Computed values

Within PBE0@PBE, ordered Sn$_{1.5}$GeSi$_{0.5}$N$_{4}$ (Pm) ((001) in-plane biaxial strain of +2%) is found to have a calculated E$_{g}$ (direct) of 2.930 eV.

zinc-blende SiGe (F-43m) (-0.75% biaxial strain in the (001) plane) was studied in GW (G₀W₀@PBE), where its calculated E$_{g}$ (direct) equals 2.540 eV.

Within rSCAN, rhombohedral CsGeCl3 (R3m) (+1.5% uniaxial strain along [1-100], other dimensions held) is found to have a calculated E$_{g}$ (direct) of 2.311 eV.

Within HSE06, a sheet of MoTe2 is found to have a calculated E$_{g}$ (direct) of 1.573 eV.